DFT results

PBEsol predicts that Mg6Si2NF (#225) (under biaxial strain of -1.6% in the (111) plane) has an energy relative to the unstrained cell of 3.867 meV/atom and a mean in-plane stress, positive in tension of -2.557 GPa.

PBEsol gives Zr2Fe3Ni (#166) (remark: not the ground state) a volume of 13.5 Å³/atom.

r²SCAN+D3(BJ) predicts that Hf3Zr3S2Se10 (#8) has a volume of 24.9 Å³/atom.

LDA predicts that Fe2Pt5Zn (I4/mmm) (spins ferromagnetic) has a magnetic moment of 0.82 μB/atom.

HSE06 predicts that LaMnSbO6 (#149) (at a pressure of 3 GPa) (remark: doubtful) has a hole mass (harmonic mean over directions) of 2.844 m_e.

PBEsol predicts that MgCe2FeO6 (#12) (at a pressure of 6 GPa) (remark: doubtful) has a computed band gap of 0.22 eV.

r2SCAN predicts that Mg3Nb2O8 (#12) (-3% axial strain in the [100] direction) has a volume of 11.6 Å³/atom.

PET-OMat-S (machine-learned potential) gives Mn2Co4AlGe (#166) an elastic constant C44 of 90.52 GPa, a Poisson's ratio (Hill average) of 0.292, a longitudinal speed of sound in a polycrystal of 6.674 km/s, a transverse speed of sound in a polycrystal of 3.618 km/s and an elastic Debye temperature of 530.2 K.

r²SCAN+SOC gives Hf4B2GeZn (P-6m2) (on the lattice of Hf4C2GeZn) a density of states within about 0.2 eV of the Fermi level of 0.504 states/eV per atom.

PBEsol gives MgPb3S2SeTe (#107) an electron effective mass of 0.20 m_e.

LDA gives titanium(III) oxyfluoride (TiOF) (#92) a density of states within about 0.4 eV of the Fermi level of 0.795 states/eV per atom, a spin polarisation near the Fermi level of 30.47 % and a largest spin moment on one atom of 0.586 μB.

PBEsol predicts that CuCd2GaS4 (#121) has a formation energy of -0.61 eV/atom.

r²SCAN+rVV10 predicts that Ge2SnSe2Te2 (#12) (remark: doubtful: it relaxed to a cell whose proportions differ from the given one's by over 8%) has a formation energy of -0.07 eV/atom.

PBEsol gives ordered GaP0.5Sb0.5 (#156) a formation energy of -0.17 eV/atom.

r2SCAN gives NbMoTi2O8 (C222) (-4.5% biaxial strain in the (001) plane) a spin polarisation near the Fermi level of 71.07 %, a largest spin moment on one atom of 2.123 μB, an energy relative to the unstrained cell of 27.69 meV/atom and a mean in-plane stress, positive in tension of -7.892 GPa.

LC-ωPBE gives MgGa2S2Se2 (#1) a bulk modulus of 44 GPa.

LDA gives In2Ga2Te3S (Cmcm) a computed band gap of 0.00 eV.

PBEsol predicts that B6PBi3Sb2 (#156) has a volume of 18.0 Å³/atom.

GFN1-xTB (tight binding) predicts that Nb2WMoSe8 (Pmm2) (+2.25% uniaxial strain along [100]) (remark: doubtful: it relaxed to a cell whose proportions differ from the given one's by over 8%) has a volume of 18.8 Å³/atom.

SevenNet-l3i5+D3(BJ) (machine-learned potential) predicts that trifluoroiodomethane (CIF3) (#36) has a formation energy of -1.34 eV/atom.

rVV10 predicts that C22H24O4 (#2) (remark: doubtful: the cell isn't fully relaxed) has a formation energy of -0.22 eV/atom.

PET-MAD-S 1.6 (machine-learned potential) predicts that Y2ScBN4 (#119) has a lowest optical phonon at the zone centre (negative if imaginary) of -426.7 cm⁻¹.

MACE-MPA-0 (machine-learned potential) gives Rh5Al3 (#65) (+1% (001) biaxial strain, out-of-plane dimension fixed) an energy relative to the unstrained cell of 3.923 meV/atom and a mean in-plane stress, positive in tension of 4.386 GPa.

r2SCAN predicts that Cs2SrZn2S4 (#12) has a lowest optical phonon at the zone centre (negative if imaginary) of 45.12 cm⁻¹.

WC predicts that FeNiAs (#189) (collinear up-up-down state) has a magnetic moment of 0.26 μB/atom.

HSE06 predicts that GeTiO3 (Amm2) has a computed band gap of 2.99 eV.

r2SCAN predicts that Sr2AgMg (#11) has a volume of 35.6 Å³/atom.

PET-OMat-S (machine-learned potential) predicts that CuSn2Sb3 (#9) has a formation energy of 0.03 eV/atom.

LDA (VWN) gives In5N3As2 (R3m) a density of states within about 0.2 eV of the Fermi level of 0.164 states/eV per atom.

SevenNet-0+D3(BJ) (machine-learned potential) gives RbAgSiCl6 (P312) a lowest optical phonon at the zone centre (negative if imaginary) of -26.24 cm⁻¹.

PBEsol gives Ni3Ag2Cu2 (#12) (keeping the Pd3Ag2Cu2 lattice) a magnetic moment of 0.07 μB/atom.

vdW-DF-C09 gives CoCuSb3 (P63mc) a density of states within about 0.2 eV of the Fermi level of 0.641 states/eV per atom.